Compound	Case	Theory	Remark	Result
Se(SiMe3)2 adsorbed on α-cristobalite SiO2(101) with 4.9 single silanols per nm²	undissociated, 0.61 molecules/nm²	r2SCAN+rVV10	-	shortest hydrogen bond (O-H···Se, from the surface's H to the acceptor) 2.29 Å; largest change in Se-Si bond length on adsorption 0.027 Å
Cr(CO)6 adsorbed on the hydroxylated α-Al2O3 (0001) surface (15.3 bridging OH nm⁻²)	undissociated, 0.73 molecules/nm²	r2SCAN+rVV10	-	shortest hydrogen bond (O-H···O, from the surface's H to the acceptor) 2.19 Å
BuPO3H2 adsorbed on Si(100)-(2×1), with one OH and one H on each dimer, and every OH on the same side of the row	undissociated, 0.42 molecules/nm²	r2SCAN+rVV10	-	shortest hydrogen bond (O-H···O, from the surface's H to the acceptor) 1.56 Å; largest change in P-O bond length on adsorption -0.037 Å; largest change in O-H bond length on adsorption 0.033 Å
W(CO)6 adsorbed on OH-terminated amorphous HfO2 (6.7 OH nm⁻²)	undissociated, 0.84 molecules/nm²	r2SCAN+rVV10	one small patch, and a learned potential made the glass	shortest hydrogen bond (O-H···O, from the surface's H to the acceptor) 2.13 Å; largest change in W-C bond length on adsorption 0.011 Å
HCl adsorbed on GaN(0001) with 3/4 ML Cl (three Cl per four top Ga atoms)	undissociated, 0.95 molecules/nm²	r2SCAN+rVV10	the slab has an unscreened polarization field	shortest hydrogen bond (Cl-H···Cl, from the adsorbate's H to the acceptor) 2.55 Å; largest change in Cl-H bond length on adsorption 0.008 Å
tBuOH adsorbed on hydroxylated anatase TiO2(001), with 4.7 terminal OH per nm²	coverage 0.78 per nm², intact	r2SCAN+rVV10	the real surface's reconstruction is left out	shortest hydrogen bond (O-H···O, from the surface's H to the acceptor) 1.48 Å; largest change in O-H bond length on adsorption 0.020 Å; largest change in C-O bond length on adsorption 0.019 Å
tricarbonyl(2,3-dimethylbutadiene)ruthenium adsorbed on 4H-SiC(0001), with one OH on each top Si atom	coverage 1.02 per nm², intact	r2SCAN+rVV10	an idealized termination	shortest hydrogen bond (O-H···O, from the surface's H to the acceptor) 2.28 Å
MeOH adsorbed on Si0.5Ge0.5(100), with OH on each dimer's Si and H on its Ge, on alternate sides of the row	undissociated, 0.82 molecules/nm²	r2SCAN+rVV10	one random arrangement of the alloy	shortest hydrogen bond (O-H···O, from the surface's H to the acceptor) 1.71 Å; largest change in O-H bond length on adsorption 0.011 Å; largest change in C-H bond length on adsorption -0.006 Å; largest change in C-O bond length on adsorption 0.003 Å
HF adsorbed on a free monolayer of h-BN	coverage 0.74 per nm², intact	r2SCAN+rVV10	-	shortest hydrogen bond (F-H···N, from the adsorbate's H to the acceptor) 1.92 Å; largest change in F-H bond length on adsorption 0.015 Å
SiMe3(NHSiMe3) adsorbed on β-Si3N4(0001) with 6.0 OH and 6.0 NH per nm²	undissociated, 0.67 molecules/nm²	r2SCAN+rVV10	the surface is metastable, as it has a lower form	shortest hydrogen bond (O-H···N, from the surface's H to the acceptor) 1.78 Å; largest change in Si-N bond length on adsorption 0.035 Å
NMe3 adsorbed on TiN(111), with a full layer of NH in the places of the next N	undissociated, 1.08 molecules/nm²	r2SCAN+rVV10	an idealized termination	shortest hydrogen bond (N-H···N, from the surface's H to the acceptor) 1.99 Å
adsorbed HCl on an unsupported WS2 monolayer	undissociated, 0.72 molecules/nm²	r2SCAN+rVV10	-	shortest hydrogen bond (Cl-H···S, from the adsorbate's H to the acceptor) 2.47 Å; largest change in Cl-H bond length on adsorption 0.009 Å
HfCp2Cl2 adsorbed on amorphous Si2N2O with 1.7 NH2, 3.4 OH and 3.4 NH per nm²	coverage 0.85 per nm², intact	r2SCAN+rVV10	one small patch, and a learned potential made the glass; the surface is metastable, as it has a lower form	shortest hydrogen bond (N-H···Cl, from the surface's H to the acceptor) 2.44 Å; largest change in Hf-C bond length on adsorption 0.022 Å; largest change in Hf-Cl bond length on adsorption 0.015 Å; largest change in C-C bond length on adsorption 0.012 Å